Formula; Symmetry; System; Theory; Remark; Surface energy per unit area [J/m²]
rhombohedral ScInTe2(10-10) surface; R-3m, no. 166; 10.8 Å film; N12; doubtful: it includes the strain energy of another functional's geometry; 0.5
cubic TiAl12(001) surface; Im-3, no. 204; 3.8 Å film; r2SCAN meta-GGA; -; 1.2